Calculated properties

Formula	Symmetry	Method	Result
maricite NaMnPO4	Pnma	r2SCAN+U	average QTAIM charge of Na 0.89 e; average QTAIM charge of Mn 1.60 e; average QTAIM charge of P 3.86 e; average QTAIM charge of O -1.59 e
C$_{10}$H$_{14}$B$_{2}$Cl$_{4}$CuN$_{2}$O$_{4}$	P$\bar{1}$	r2SCAN+rVV10	volume magnetization μ$_{0M}$ 0.030 T
Ba$_{4}$PtSeBr$_{2}$	P2/m	r2SCAN+rVV10	total magnetic moment per atom 0.20 Bohr magnetons per atom
Sr$_{3}$B$_{6}$O$_{11}$(OH)$_{2}$	P$\bar{1}$	r²SCAN	hydrogen 1s occupation number per atom 0.4; centre of gravity of the occupied H 1s states with respect to the top of the valence band -6.50 eV; boron 2p occupation number per atom 1.1; centre of gravity of the occupied B 2p states with respect to the top of the valence band -5.16 eV; oxygen 2p occupation number per atom 5.0; centre of gravity of the occupied O 2p states with respect to the top of the valence band -2.95 eV